Simulation summary

At the RPBE level, the H-decorated 52.2° Σ75 (3 -4 0)/(2 -11 10) asymmetric GB of CsCl-structured RuAl (most stable arrangement found, 3.0 solute atoms per nm²) (remark: not checked against measurements; a lower structure may exist) shows a segregation energy from its most stable site in bulk RuAl (negative if bound) (mean per solute atom) of -0.58 eV.